{"formula": "Sn3SiO8", "sg": "C2/m", "xc": "GGA-PBE", "remark": "without LO-TO splitting", "ω_max(Γ) [cm^-1]": 749}